Calculated properties

According to MACE-MPA-0 (machine-learned potential), La₂CuSi in Fm3̄m has a bulk modulus of 56 GPa.